First-principles data

According to HSE, a Cd-for-Tl substitution (Cd_Tl) in BaTlAs in P3m1, no. 156 (1 in every 9 substituted) (remark: doubtful: a hybrid seldom loses a moment, so this one has probably kept a false state from its start) has a computed widest DOS gap near the Fermi level EF of 0.318 eV, a computed energy separation between the highest filled and lowest empty states of 0.000 eV, a cell spin magnetic moment of 0.000 μB and a maximum spin magnetic moment on a single atom of 0.000 μB. At the HISS level, the (110) surface plane of LaY₄Au₅ in P4/mmm, no. 123 (thickness t = 10.0 Å) (remark: doubtful: it includes the strain energy of another functional's geometry) shows an E_surf of 1.0 J/m2. At the r2SCAN+SOC level, V₆Mo in R3̄, no. 148 shows a DOS near EF (about ±0.2 eV) of 1.385 states/eV per atom. At the r2SCAN+D3(BJ) level, a sheet of HfZrS2Se2 in C2/m (2 layers) shows a directionally averaged hole effective mass (harmonic mean) of 0.237 m0. According to r²SCAN, the (001) surface plane of IrAsTe in P2₁/c, no. 14 (thickness t = 12.4 Å) has a VBM depth below vacuum of 4.9 eV. At the r²SCAN level, a neutral Ni-on-Ti antisite in orthorhombic TiNiSi in Pnma (24-atom cell) shows a DOS near EF (about ±0.4 eV) of 0.621 states/eV per atom. According to HSE, the (11-20) surface of Al3B2As5 in R3m (7.5 Å film) has an E_surf of 0.6 J/m2. According to HISS+SOC, the (010) surface plane of Pb₃SnSe₄ in C2/m, no. 12 (thickness t = 10.7 Å) (remark: doubtful: the gap is so narrow that the bands may be crossed or inverted) has a computed band gap Eg of 0.0 eV. At the GGA-PBEsol level, V₂TiMoO₈ in Immm, no. 71 shows an aggregate compressional wave velocity VP of 8.712 km s⁻¹, a transverse elastic wave velocity in the polycrystal of 4.637 km s⁻¹ and a Debye temperature from elastic constants of 711.4 K. According to PET-OMat-S (machine-learned potential), CrIrGa2 in Fm-3m has a Voigt–Reuss–Hill shear modulus of 45.01 GPa, a Young's modulus (Voigt–Reuss–Hill average) of 122.3 GPa, an elastic modulus C11 of 174.5 GPa, an elastic modulus C12 of 129.5 GPa, an elastic modulus C44 of 71.39 GPa and a Poisson's ratio νH in the Hill approximation of 0.359. At the GGA-PBEsol level, a Sn-for-Sb substitution (Sn_Sb) in Zr₅Ga₂Sb in Fmmm, no. 69 (1 in every 4 substituted) shows a DOS near EF (about ±0.4 eV) of 1.129 states/eV per atom. At the r²SCAN level, Pt₄CuGa in C2/m, no. 12 shows a computed band gap Eg of 0.0 eV.